First-principles data

hybrid DFT (HSE06) run on CdSnHg2Se4 (Pmn21) finished: computed band gap = 1.36 eV
DFT (PBEsol) run on Sr4Al3Ga3 (Amm2) finished: computed band gap = 0.00 eV